Simulation summary

When HoOBr (P4/nmm, #129) (orbitals: Br Ho O) is calculated with r²SCAN+rVV10, the Br s-orbital character of the VBM in the freestanding monolayer is 0.00 %, the monolayer VBM Br(p) fraction is 55 %, the Ho s-orbital character of the VBM in the freestanding monolayer is 0.00 %, the Ho d character at the valence band maximum of the free-standing monolayer is 0.00 %, the O s-orbital character of the VBM in the freestanding monolayer is 0.00 % and the monolayer VBM O(p) fraction is 44 %.